DFT results

Q: What does HSE06 hybrid DFT give for RuTa₂ (space group P4/mmm)?
A: The theoretical Eg is 0.00 eV.

Task: estimate the HSE06 hybrid DFT result for substitutional Hf on the Ta site in potassium metatantalate (space group C2/m) (1 in 6).
Answer: theoretical maximum bandgap in the neighbourhood of the Fermi energy 2.893 eV, theoretical gap between the highest occupied and lowest unoccupied levels 2.703 eV, total spin moment ms of the cell 1 μ_B and maximum site-projected spin moment 0.535 μ_B
Experiment gives undoped KTaO3 (perovskite, Pm-3m) a band gap of 3.5 eV.

Task: estimate the r2SCAN meta-GGA result for a neutral Ge-on-Pd antisite defect in Pd₂Sc₂Ge₃ (space group P2₁/m) (28-atom cell).
Answer: average outward displacement of the defect's nearest neighbors 0.022 Å and largest host-atom relaxation distance 0.297 Å

Task: estimate the DFT (PBEsol) result for a (100)-oriented TaMoVO₆ surface (space group P4̄2₁m) (7.1 Å film) (remark: doubtful).
Answer: surface formation energy 1.44 J m-2